The etch step (*O)Si(OH)3 + H2O(g) + H2O(g) → *OH + H2O(g) + Si(OH)4(g) (H2O breaking the last Si-O back bond, with a second H2O as the proton's relay; once the site has reacted with 2 H2O) on OH-functionalized amorphous SiO2 at 4.1 OH/nm² (scission of the 1.63 Å bond at the Si with starting Si-O bonds of 1.61, 1.61, 1.63 and 1.65 Å, in-plane cell area 1.45 nm²) was studied in rev-vdW-DF2//r²SCAN+rVV10 (remark: r2SCAN+rVV10 missed its lab check on barriers; a higher saddle may lie on the way; one patch of a glass that a learned potential made; one site of one small amorphous model; the surface is metastable, as it has a lower form), where its energy barrier from the adsorbed reactants to the transition state equals 1.51 eV, its ΔETS vs. isolated reactants equals 0.18 eV, its backward barrier from the surface-bound products equals 1.04 eV and its maximum energy increase from any state to any later state along the reaction path, counting desorption equals 1.97 eV.